[rev-vdW-DF2] Al(acac)(CH3)* on Cu(111), acac: acetylacetonate: minimum adsorbate–surface Al–Cu distance = 2.60 Å, intramolecular Al–C bond length of the adsorbed species = 1.97 Å, largest C-C bond length inside the adsorbate = 1.49 Å, intramolecular Al–O bond length of the adsorbed species = 1.84 Å, intramolecular C–O bond length of the adsorbed species = 1.30 Å
[r2SCAN meta-GGA] elemental silicon-I, C–Sn complex (C_Si–Sn_Si), charge 0, C3v symmetry, local vibrational mode: the 2nd highest of 2: fraction of the mode's kinetic energy localized on the defect's C atom = 0.77, largest single-atom fractional contribution to the mode kinetic energy among the 3 Si neighbors 1.98 Å away from the C of the defect = 0.05, fraction of the mode's kinetic energy on a Si atom 1.98 Å from the defect's C atom (2nd largest fraction among 3 such atoms) = 0.05, fraction of the mode's kinetic energy on a Si atom 1.98 Å from the defect's C atom (3rd largest fraction among 3 such atoms) = 0.05, vibration angle of the defect's C atom from a ⟨111⟩ direction = 1 degrees
[transition-state theory on HSE06-D3(BJ)//r2SCAN+rVV10] amorphous Al2O3 with 7.2 OH per nm², reaction [C5H7O2]* + Mo(MeCp)(CO)2(NO) → [C5H7O2]Mo(MeCp)(CO)(NO)* + CO (Mo(MeCp)(CO)2(NO) = dicarbonyl(methylcyclopentadienyl)(nitrosyl)molybdenum) at a full inhibitor layer of acetylacetone (enol) (bound by Hacac + OH* → C5H7O2* + H2O; 3.6 per nm²), 1.11 nm² cell, gas at 10 Pa (remark: not checked against measurements; an unconfirmed saddle; one patch of a glass that a learned potential made; the slab has a lower form; with estimated vibrations): log10 of the site-normalized net reaction rate in s⁻¹ at 150 °C, with competing channels neglected = -18.0, log10 of the site-normalized net reaction rate in s⁻¹ at 250 °C, with competing channels neglected = -15.1, log10 of the site-normalized net reaction rate in s⁻¹ at 350 °C, with competing channels neglected = -13.1
[r2SCAN meta-GGA] a-InGaZnO4 obtained at a quenching rate of 270 K ps⁻¹, O atom (neighbours Ga at 1.81 Å (which has 3 O), Zn at 2.00 Å (4 O), In at 2.07 Å (6 O); 2.91 Å from the defect) at interstitial H (charge -1; as H on metal; nearest metals Ga at 1.6 Å, Zn at 3.0 Å, In at 3.0 Å, Zn at 3.1 Å and Ga at 3.2 Å) (remark: such values missed their lab check; a learned potential made the glass; usually not the lowest form at this charge; includes a lasting rearrangement of the glass): ¹⁷O quadrupole coupling constant (C_Q) = 5.30 MHz, η (EFG) = 0.44
[r2SCAN on HSE06 geometries] monoclinic hafnium(IV) oxide in #14, Ni atom occupying a Hf lattice site, charge -1, spin 1/2, about C1 symmetry, nucleus: O with 1 Ni at 1.86 Å and 2 Hf at 2.05 to 2.06 Å, 1.86 Å from the atom with the most spin (remark: the ground state is unsure; in a test radical the isotropic part was over 25% off the all-electron value): isotropic part of the ¹⁷O hyperfine tensor = -9.66 MHz, ¹⁷O dipolar hyperfine coupling T (A∥ = a_iso + 2T) = 3.30 MHz
[rev-vdW-DF2] AlMe2Cl adsorbed on Mo(110), with half a layer of O in threefold hollows (2×1), coverage 0.89 per nm², intact (remark: not checked against measurements; counts from the monomer, though the vapour can be largely dimers; at best metastable, as a reacted form is lower in r2SCAN+rVV10): adsorption energy, defined as E(adsorbate/surface) − E(surface) − E(free adsorbate) = -1.86 eV
[PBEsol on HSE06 geometries] α-quartz silicon(IV) oxide in #154, Ag atom occupying a Si lattice site, charge 0, spin 1/2, about C2 symmetry, nucleus: Si with 4 O at 1.60 to 1.62 Å, 3.6 Å from the atom with the most spin, mean of 2 alike (remark: HSE06, which gave the structure, may spread the hole too far): local spin population from Voronoi analysis = 0.002 electrons
[r2SCAN+rVV10] pristine Ru(0001), full inhibitor layer of dichlorodimethylsilane (bound by SiMe2Cl2 → SiC2H5Cl2* + ½ H2), 1.57 nm² cell, 2.5 molecules per nm² (remark: a denser layer of further products may form; a molecule has in effect broken): average length of the Si–Ru bonds anchoring the molecules to the surface = 2.29 Å, average length of the C–Ru bonds anchoring the molecules to the surface = 2.24 Å, average length of the Cl–Ru bonds anchoring the molecules to the surface = 2.62 Å, mean Bader charge of the largest adsorbed fragment of a molecule = -0.46 e, Δμ per cell vs. the uninhibited surface (positive for positive end outward) = 1.26 e Å
[ωB97M-V//ωB97X-D3(BJ)] gas-phase dissociation TaMeCl3⁻ → TaCl3⁻ + CH3 (remark: not checked against measurements; a ground state's spin is unsure): E_diss at 0 K = 2.99 eV
[PBE0-D3(BJ)//ωB97X-D3(BJ)] prereaction complex for the insertion MoO2Cl2(g) + SiCl2(g) → MoO2(SiCl3)Cl(g), singlet (remark: not checked against measurements): relative enthalpy at 298 K (vs. separated reactants) = -49.2 kJ mol⁻¹
[r2SCAN on HSE06 geometries] 4H-carborundum, Mn atom occupying a Si lattice site, 4H polytype, charge +1, spin 1, on the hexagonal site of Si, about C3v symmetry, nucleus: C with 4 Si at 1.87 to 1.90 Å, 3.61 Å from the atom with the most spin, mean of 3 alike (remark: may be spin-contaminated): local spin population from Voronoi analysis = 0.000 electrons